Simulation summary

compound  symmetry  system  functional  remark  result
GeHfO₃  P2₁/m  -  GGA-PBEsol  -  average volume per atom 13 Å³ per atom
SrHOI  P6₃mc  pressurized to 1.5 GPa  HSE06+BSE  -  refractive index n at 589 nm with electron-hole interaction 2.024
KScCdF₆  P312  -  GGA-PBEsol  -  electron effective mass m* 0.71 m_e
BaYIn₂  P4/mmm  -  GGA-PBEsol  -  average volume per atom 30 Å³ per atom
Ti2TaMoSi4  Pmm2  -  HSE  -  DOS near E_F (about ±0.2 eV) 0.365 states/eV per atom
211 MAX phase V₂AlC  -  -0.5% biaxial strain parallel to (101̄0)  vdW-DF-cx  -  average volume per atom 12 Å³ per atom
Hf₂VS₃Te₃  P3m1  -  DFT-LDA  -  net magnetization 0.1 Bohr magnetons per atom
TaRhIr₂  P4/mmm  -  RPA@r²SCAN  -  ΔE_f -0.7 eV atom⁻¹
Cd₂MnS₃  P6₃mc  -  r²SCAN+rVV10  not the ground state  computed E_gap 1.0 eV
Mg₄Pt₂SnGe  P6̄m2  -  LAK  -  DOS near E_F (about ±0.2 eV) 0.178 states/eV per atom
In₃Ga₂AlP₆  C222  -  HSE  -  computed E_gap 2.0 eV
VPd  P4/mmm  -  GGA-PBEsol  -  compression modulus 223 GPa